indium in titanium
functional: r2SCAN meta-GGA
sensitivity of stacking-fault energy to solute concentration: -22.683 mJ/m² per at.%
stacking-fault formation energy per unit area in the pure metal: 349.498 mJ/m²
solute misfit volume: 3.718 Å³

platinum in copper
functional: r2SCAN meta-GGA
sensitivity of stacking-fault energy to solute concentration: 1.489 mJ/m² per at.%
stacking-fault formation energy per unit area in the pure metal: 51.074 mJ/m²
solute misfit volume: 4.856 Å³

rhenium in copper
functional: r2SCAN meta-GGA
sensitivity of stacking-fault energy to solute concentration: -1.217 mJ/m² per at.%
stacking-fault formation energy per unit area in the pure metal: 51.074 mJ/m²
solute misfit volume: 4.499 Å³

zirconium in copper
functional: r2SCAN meta-GGA
sensitivity of stacking-fault energy to solute concentration: -1.697 mJ/m² per at.%
stacking-fault formation energy per unit area in the pure metal: 51.074 mJ/m²
solute misfit volume: 11.840 Å³